DFT-HSE06 predicts that a substitutional Sn impurity complexed with a substitutional Be impurity in C (carbon) (space group No. 227) (lowest-energy structure taken separately for each charge) has a relaxation volume in charge state +1 with the Fermi level at the valence band maximum of 15.3 Å^3, a relaxation volume (charge state +1, electron reservoir at the CBM) of 16.1 Å^3, a biaxial strain coefficient of the defect formation energy ((001) plane, tensile positive), lowest value over all orientations, charge state +1, Fermi energy at the valence-band edge of -819 meV/%, a (dE_f/dε_∥)_max over orientations, (001) biaxial strain, tension positive, q = +1, E_F = E_VBM of -774 meV/%, a rate of change of the formation energy with uniaxial-stress tensile strain along [110], q = +1, Fermi energy at the valence band edge, lowest value over orientations of -543 meV/% and an upper limit over orientations of the formation energy vs. tensile strain slope, uniaxial stress along [110], charge +1, Fermi energy at the valence band edge of -268 meV/%.

DFT-r2SCAN gives O on N's site next to Sn on Ga's site in wurtzite GaN (space group P63mc) (in its lowest form at each charge) (remark: not checked against measurements) a V_rel (q = 0) of 10.1 Å^3, a formation energy sensitivity to equibiaxial tensile strain in the (001) plane for the defect with charge 0, ∂E_form/∂ε of -214 meV/%, a minimum ∂E_form/∂ε over orientations, uniaxial tension along [100] with lateral relaxation, charge state 0 of -94 meV/% and a strain sensitivity of the defect formation energy under [100] uniaxial tensile stress, signed maximum over orientations (q = 0) of -28 meV/%.

DFT-HSE06 predicts that an interstitial Fe atom in alpha-quartz germanium dioxide (in the lowest-energy configuration along its migration path) (remark: a rival form or path lies close; not checked against measurements) has a relaxation volume in charge state +2 with the Fermi level at the valence band maximum of -0.4 Å^3 and a relaxation volume (charge state +2, electron reservoir at the CBM) of 17.5 Å^3.

DFT-r2SCAN gives a missing Ti atom complexed with an interstitial C atom in Al3Ti (titanium trialuminide) (space group No. 139) (TiAl3 prototype, Pearson symbol tI8) (remark: probably only metastable against splitting into two defects) a ΔV_rel, 256-site supercell of 2.2 Å^3, a nearest defect atom–Al distance of 1.96 Å and a d(C–vac) of 1.88 Å.

DFT-HSE06 predicts that a missing Mg atom complexed with a substitutional Sc impurity at the Mg site in MgO (magnesium oxide) (in the lowest-energy configuration along its migration path) (remark: not checked against measurements) has a relaxation volume in charge state -1 with the Fermi level at the valence band maximum of 5.6 Å^3 and a relaxation volume (charge state -1, electron reservoir at the CBM) of -4.8 Å^3.

DFT-r2SCAN predicts that Al on Zn's site next to a vacancy of Zn in zinc-blende ZnSe (space group F-43m) (in its lowest form at each charge) (remark: not checked against measurements) has a relaxation volume in charge state -1 with the Fermi level at the valence band maximum of -12.0 Å^3, a relaxation volume (charge state -1, electron reservoir at the CBM) of -22.5 Å^3, a biaxial strain coefficient of the defect formation energy ((001) plane, tensile positive), lowest value over all orientations, charge state -1, Fermi energy at the valence-band edge of 35 meV/%, a (dE_f/dε_∥)_max over orientations, (001) biaxial strain, tension positive, q = -1, E_F = E_VBM of 43 meV/%, a rate of change of the formation energy with uniaxial-stress tensile strain along [110], q = -1, Fermi energy at the valence band edge, lowest value over orientations of 15 meV/% and an upper limit over orientations of the formation energy vs. tensile strain slope, uniaxial stress along [110], charge -1, Fermi energy at the valence band edge of 22 meV/%.

DFT-r2SCAN gives interstitial Br in Pt (space group Fm-3m) (most stable site, Br next to 4 Pt) (remark: run without spin, though r2SCAN would give the crystal moments; rough, from a coarse k-mesh) an Ω_rel of 31.9 Å^3.

DFT-HSE06 predicts that a missing O atom complexed with a substitutional S impurity at the O site in ferroelectric orthorhombic hafnium oxide (in the lowest-energy configuration along its migration path) (remark: a rival form or path lies close; not checked against measurements) has a V_rel (q = 0) of 6.9 Å^3.

DD-r2SCAN gives a substitutional Bi impurity at the In site in InP (indium phosphide) (lowest-energy structure taken separately for each charge) a relaxation volume in charge state +1 with the Fermi level at the valence band maximum of 13.2 Å^3, a relaxation volume (charge state +1, electron reservoir at the CBM) of 27.2 Å^3, a sensitivity of the defect formation energy to biaxial tensile strain in the (001) plane, charge state +1, electron chemical potential at the VBM of -53 meV/% and a strain sensitivity of the charged-state formation energy at the VBM, q = +1, uniaxial tensile stress along [110], signed per unit tensile strain of -26 meV/%.

DFT-HSE06 gives a substitutional F impurity at the O site complexed with a substitutional Al impurity at the Si site in zircon-type ZrSiO4 (lowest-energy structure taken separately for each charge) (remark: not checked against measurements) a V_rel (q = 0) of 4.3 Å^3, a formation energy sensitivity to equibiaxial tensile strain in the (001) plane for the defect with charge 0, ∂E_form/∂ε of -26 meV/%, a minimum ∂E_form/∂ε over orientations, uniaxial tension along [100] with lateral relaxation, charge state 0 of -41 meV/% and a strain sensitivity of the defect formation energy under [100] uniaxial tensile stress, signed maximum over orientations (q = 0) of 16 meV/%.

DFT-r2SCAN gives an interstitial Cu atom in anatase titanium dioxide (space group No. 141) (in the lowest-energy configuration along its migration path) (remark: not checked against measurements) a relaxation volume in charge state +1 with the Fermi level at the valence band maximum of 7.0 Å^3 and a relaxation volume (charge state +1, electron reservoir at the CBM) of 6.4 Å^3.

DFT-HSE06 gives a substitutional S impurity at the C site complexed with a C-on-Si antisite defect in 4H-silicon carbide (lowest-energy structure taken separately for each charge) (remark: not checked against measurements) a V_rel (q = 0) of 1.4 Å^3, a formation energy sensitivity to equibiaxial tensile strain in the (001) plane for the defect with charge 0, ∂E_form/∂ε of -100 meV/%, a minimum ∂E_form/∂ε over orientations, uniaxial tension along [100] with lateral relaxation, charge state 0 of -89 meV/% and a strain sensitivity of the defect formation energy under [100] uniaxial tensile stress, signed maximum over orientations (q = 0) of 59 meV/%.